Formula	Symmetry	Theory	Remark	Result
Cd<sub>2</sub>SnSe<sub>3</sub>	No. 164	MACE-MPA-0 (machine-learned potential)	-	elastic tensor component C<sub>44</sub> 23.93 GPa; Poisson's ratio (Voigt–Reuss–Hill average) 0.326; longitudinal wave speed c<sub>L</sub> in a polycrystal 3.550 km/s; speed of sound (shear waves, polycrystal) 1.805 km/s; Debye temperature Θ<sub>D</sub> from the average sound velocity 205.9 K
Rh2Cu2Zn	R-3m	PET-OMat-S (machine-learned potential)	-	elastic tensor component C<sub>44</sub> 51.77 GPa; Poisson's ratio (Voigt–Reuss–Hill average) 0.309; longitudinal wave speed c<sub>L</sub> in a polycrystal 5.060 km/s; speed of sound (shear waves, polycrystal) 2.659 km/s; Debye temperature Θ<sub>D</sub> from the average sound velocity 373.5 K
Ti<sub>2</sub>Fe<sub>2</sub>RhCuAl<sub>2</sub>	No. 115	PET-OMat-S (machine-learned potential)	-	elastic tensor component C<sub>44</sub> 98.08 GPa; Poisson's ratio (Voigt–Reuss–Hill average) 0.278; longitudinal wave speed c<sub>L</sub> in a polycrystal 6.468 km/s; speed of sound (shear waves, polycrystal) 3.584 km/s; Debye temperature Θ<sub>D</sub> from the average sound velocity 503.8 K
LiLa<sub>2</sub>AgO<sub>2</sub>S<sub>2</sub>	No. 115	SevenNet-l3i5 (machine-learned potential)	-	elastic tensor component C<sub>44</sub> 22.83 GPa; Poisson's ratio (Voigt–Reuss–Hill average) 0.319; longitudinal wave speed c<sub>L</sub> in a polycrystal 4.486 km/s; speed of sound (shear waves, polycrystal) 2.314 km/s; Debye temperature Θ<sub>D</sub> from the average sound velocity 292.0 K
Zr<sub>4</sub>Si<sub>2</sub>CN	No. 164	MACE-MPA-0 (machine-learned potential)	-	elastic tensor component C<sub>44</sub> 114.8 GPa; Poisson's ratio (Voigt–Reuss–Hill average) 0.255; longitudinal wave speed c<sub>L</sub> in a polycrystal 6.741 km/s; speed of sound (shear waves, polycrystal) 3.868 km/s; Debye temperature Θ<sub>D</sub> from the average sound velocity 508.5 K
Co<sub>4</sub>Pt<sub>5</sub>Cu	No. 123	EAM (force field)	-	elastic tensor component C<sub>44</sub> 94.26 GPa; Poisson's ratio (Voigt–Reuss–Hill average) 0.371; longitudinal wave speed c<sub>L</sub> in a polycrystal 4.356 km/s; speed of sound (shear waves, polycrystal) 1.970 km/s; Debye temperature Θ<sub>D</sub> from the average sound velocity 282.3 K
InGa2TiP4	P-42m	PET-OMat-S (machine-learned potential)	-	elastic tensor component C<sub>44</sub> 33.12 GPa; Poisson's ratio (Voigt–Reuss–Hill average) 0.329; longitudinal wave speed c<sub>L</sub> in a polycrystal 5.075 km/s; speed of sound (shear waves, polycrystal) 2.565 km/s; Debye temperature Θ<sub>D</sub> from the average sound velocity 302.4 K
Co2B	P63/mmc	MACE-MPA-0 (machine-learned potential)	-	elastic tensor component C<sub>44</sub> 112.8 GPa; Poisson's ratio (Voigt–Reuss–Hill average) 0.292; longitudinal wave speed c<sub>L</sub> in a polycrystal 6.712 km/s; speed of sound (shear waves, polycrystal) 3.639 km/s; Debye temperature Θ<sub>D</sub> from the average sound velocity 579.7 K
Li<sub>8</sub>Sn	No. 139	PET-OMat-S (machine-learned potential)	-	elastic tensor component C<sub>44</sub> 10.96 GPa; Poisson's ratio (Voigt–Reuss–Hill average) 0.319; longitudinal wave speed c<sub>L</sub> in a polycrystal 4.184 km/s; speed of sound (shear waves, polycrystal) 2.157 km/s; Debye temperature Θ<sub>D</sub> from the average sound velocity 269.7 K
MgCdHg2S4	R3m	PET-MAD-S 1.6+D3(BJ) (machine-learned potential)	-	elastic tensor component C<sub>44</sub> 11.86 GPa; Poisson's ratio (Voigt–Reuss–Hill average) 0.393; longitudinal wave speed c<sub>L</sub> in a polycrystal 3.703 km/s; speed of sound (shear waves, polycrystal) 1.554 km/s; Debye temperature Θ<sub>D</sub> from the average sound velocity 179.8 K
Pt<sub>2</sub>Al	No. 194	PET-OMat-S (machine-learned potential)	-	elastic tensor component C<sub>44</sub> 35.56 GPa; Poisson's ratio (Voigt–Reuss–Hill average) 0.406; longitudinal wave speed c<sub>L</sub> in a polycrystal 4.056 km/s; speed of sound (shear waves, polycrystal) 1.613 km/s; Debye temperature Θ<sub>D</sub> from the average sound velocity 220.3 K
VRu<sub>3</sub>	No. 221	DFT (PBEsol)	-	elastic tensor component C<sub>44</sub> 200.3 GPa; Poisson's ratio (Voigt–Reuss–Hill average) 0.285; longitudinal wave speed c<sub>L</sub> in a polycrystal 6.769 km/s; speed of sound (shear waves, polycrystal) 3.711 km/s; Debye temperature Θ<sub>D</sub> from the average sound velocity 520.3 K
InGa<sub>3</sub>N<sub>3</sub>Sb	No. 156	PET-MAD-S 1.6 (machine-learned potential)	doubtful: the cell is unstable against strain in DFT	elastic tensor component C<sub>44</sub> 7.70 GPa; Poisson's ratio (Voigt–Reuss–Hill average) 0.334
BaAl<sub>2</sub>GeO<sub>6</sub>	No. 148	MACE-MPA-0+D3(BJ) (machine-learned potential)	-	elastic tensor component C<sub>44</sub> 17.28 GPa; Poisson's ratio (Voigt–Reuss–Hill average) 0.325
Rh<sub>4</sub>NiAuZn<sub>6</sub>	No. 139	MACE-MPA-0 (machine-learned potential)	-	elastic tensor component C<sub>44</sub> 81.51 GPa; Poisson's ratio (Voigt–Reuss–Hill average) 0.337; longitudinal wave speed c<sub>L</sub> in a polycrystal 4.600 km/s; speed of sound (shear waves, polycrystal) 2.284 km/s; Debye temperature Θ<sub>D</sub> from the average sound velocity 317.0 K
BeFe<sub>2</sub>Si	No. 123	HSE06 hybrid DFT	doubtful: it relaxed to a cell whose proportions differ from the given one's by over 8%	elastic tensor component C<sub>44</sub> 15.35 GPa; largest on-site spin moment 2.722 μB
BaScGeF	No. 129	SevenNet-0 (machine-learned potential)	-	elastic tensor component C<sub>44</sub> 27.71 GPa; Poisson's ratio (Voigt–Reuss–Hill average) 0.340; longitudinal wave speed c<sub>L</sub> in a polycrystal 4.301 km/s; speed of sound (shear waves, polycrystal) 2.119 km/s; Debye temperature Θ<sub>D</sub> from the average sound velocity 241.6 K
Ba<sub>3</sub>Ga<sub>3</sub>Si<sub>2</sub>SbO<sub>14</sub>	No. 150	MACE-MPA-0+D3(BJ) (machine-learned potential)	-	elastic tensor component C<sub>44</sub> 54.69 GPa; Poisson's ratio (Voigt–Reuss–Hill average) 0.298; longitudinal wave speed c<sub>L</sub> in a polycrystal 5.518 km/s; speed of sound (shear waves, polycrystal) 2.959 km/s; Debye temperature Θ<sub>D</sub> from the average sound velocity 404.4 K
ScTi<sub>2</sub>MnO<sub>6</sub>	No. 146	SevenNet-l3i5 (machine-learned potential)	-	elastic tensor component C<sub>44</sub> 54.02 GPa; Poisson's ratio (Voigt–Reuss–Hill average) 0.352; longitudinal wave speed c<sub>L</sub> in a polycrystal 7.479 km/s; speed of sound (shear waves, polycrystal) 3.574 km/s; Debye temperature Θ<sub>D</sub> from the average sound velocity 536.1 K
Cu<sub>4</sub>Ag<sub>3</sub>Sn<sub>3</sub>	No. 156	MACE-MPA-0 (machine-learned potential)	-	elastic tensor component C<sub>44</sub> 21.99 GPa; Poisson's ratio (Voigt–Reuss–Hill average) 0.447
MnPd8	I4/mmm	PET-OMat-S (machine-learned potential)	-	elastic tensor component C<sub>44</sub> 76.63 GPa; Poisson's ratio (Voigt–Reuss–Hill average) 0.340; longitudinal wave speed c<sub>L</sub> in a polycrystal 4.318 km/s; speed of sound (shear waves, polycrystal) 2.126 km/s; Debye temperature Θ<sub>D</sub> from the average sound velocity 287.1 K
Mn<sub>6</sub>GaGe	No. 123	DFT (PBEsol)	not the ground state	elastic tensor component C<sub>44</sub> 145.2 GPa; Poisson's ratio (Voigt–Reuss–Hill average) 0.364; longitudinal wave speed c<sub>L</sub> in a polycrystal 5.861 km/s; speed of sound (shear waves, polycrystal) 2.708 km/s; Debye temperature Θ<sub>D</sub> from the average sound velocity 401.8 K
BaCuTe2	P4/nmm	PET-MAD-S 1.6 (machine-learned potential)	-	elastic tensor component C<sub>44</sub> 12.03 GPa; Poisson's ratio (Voigt–Reuss–Hill average) 0.356; longitudinal wave speed c<sub>L</sub> in a polycrystal 3.001 km/s; speed of sound (shear waves, polycrystal) 1.417 km/s; Debye temperature Θ<sub>D</sub> from the average sound velocity 151.5 K
Sc<sub>2</sub>TeN	No. 123	PET-OMAD-S (machine-learned potential)	-	elastic tensor component C<sub>44</sub> 39.80 GPa; Poisson's ratio (Voigt–Reuss–Hill average) 0.255; longitudinal wave speed c<sub>L</sub> in a polycrystal 6.059 km/s; speed of sound (shear waves, polycrystal) 3.477 km/s; Debye temperature Θ<sub>D</sub> from the average sound velocity 435.1 K
Sn<sub>2</sub>TiS<sub>6</sub>	No. 162	optPBE-vdW	-	elastic tensor component C<sub>44</sub> 6.47 GPa; Poisson's ratio (Voigt–Reuss–Hill average) 0.267
Ba<sub>2</sub>LiO<sub>2</sub>F	No. 166	SevenNet-0 (machine-learned potential)	-	elastic tensor component C<sub>44</sub> 8.57 GPa; Poisson's ratio (Voigt–Reuss–Hill average) 0.382; longitudinal wave speed c<sub>L</sub> in a polycrystal 3.919 km/s; speed of sound (shear waves, polycrystal) 1.712 km/s; Debye temperature Θ<sub>D</sub> from the average sound velocity 203.0 K
Ta<sub>4</sub>RuAu	No. 123	PET-OMat-S (machine-learned potential)	doubtful: it relaxed to a cell whose proportions differ from the given one's by over 8%	elastic tensor component C<sub>44</sub> 35.67 GPa; Poisson's ratio (Voigt–Reuss–Hill average) 0.438; longitudinal wave speed c<sub>L</sub> in a polycrystal 3.785 km/s; speed of sound (shear waves, polycrystal) 1.261 km/s; Debye temperature Θ<sub>D</sub> from the average sound velocity 164.3 K
PdIr3GeSi3	R3	PET-OMat-S (machine-learned potential)	-	elastic tensor component C<sub>44</sub> 44.94 GPa; Poisson's ratio (Voigt–Reuss–Hill average) 0.378; longitudinal wave speed c<sub>L</sub> in a polycrystal 4.706 km/s; speed of sound (shear waves, polycrystal) 2.087 km/s; Debye temperature Θ<sub>D</sub> from the average sound velocity 290.2 K
HfMoCN	P3m1	PET-OMat-S (machine-learned potential)	-	elastic tensor component C<sub>44</sub> 109.5 GPa; Poisson's ratio (Voigt–Reuss–Hill average) 0.280; longitudinal wave speed c<sub>L</sub> in a polycrystal 6.459 km/s; speed of sound (shear waves, polycrystal) 3.570 km/s; Debye temperature Θ<sub>D</sub> from the average sound velocity 525.8 K
ScCr<sub>2</sub>AlO<sub>6</sub>	No. 146	r2SCAN meta-GGA	-	elastic tensor component C<sub>44</sub> 131.6 GPa; largest on-site spin moment 2.592 μB; Poisson's ratio (Voigt–Reuss–Hill average) 0.282; longitudinal wave speed c<sub>L</sub> in a polycrystal 9.151 km/s; speed of sound (shear waves, polycrystal) 5.044 km/s; Debye temperature Θ<sub>D</sub> from the average sound velocity 780.3 K
La<sub>2</sub>Cu<sub>2</sub>PbSn	No. 187	PET-OMAD-S (machine-learned potential)	-	elastic tensor component C<sub>44</sub> 36.34 GPa; Poisson's ratio (Voigt–Reuss–Hill average) 0.294; longitudinal wave speed c<sub>L</sub> in a polycrystal 3.597 km/s; speed of sound (shear waves, polycrystal) 1.943 km/s; Debye temperature Θ<sub>D</sub> from the average sound velocity 223.5 K
SnGe<sub>14</sub>Si	No. 156	PET-OMat-S (machine-learned potential)	-	elastic tensor component C<sub>44</sub> 34.66 GPa; Poisson's ratio (Voigt–Reuss–Hill average) 0.206; Vickers hardness H<sub>V</sub> from an empirical formula 5.976 GPa; longitudinal wave speed c<sub>L</sub> in a polycrystal 4.653 km/s; speed of sound (shear waves, polycrystal) 2.830 km/s; Debye temperature Θ<sub>D</sub> from the average sound velocity 320.7 K